{"formula": "Rb3BAs2(1 1 0) surface", "sg": "C2/c", "case": "film thickness 13.0 Å", "xc": "HISS", "ionization potential [eV]": 3.11}
{"formula": "Rb2TeBr4I2(1 0 1) surface", "sg": "I4/m", "case": "film thickness 6.4 Å", "xc": "DFT-r2SCAN", "ionization potential [eV]": 6.31}